First-principles data

At the DFT-LDA level, Zn$_4$FeZr$_5$ in P4/mmm, tetragonal shows an elastic stiffness c13 of 114.9 GPa, an elastic stiffness c33 of 163.4 GPa, an elastic stiffness c44 of 11.00 GPa, a maximum local spin moment of 0.706 μB, a magnetocrystalline anisotropy energy (MAE, easy axis positive) of 0.001 meV/atom and a uniaxial magnetocrystalline anisotropy constant K$_u$ (positive for easy axis) of 0.013 MJ/m³.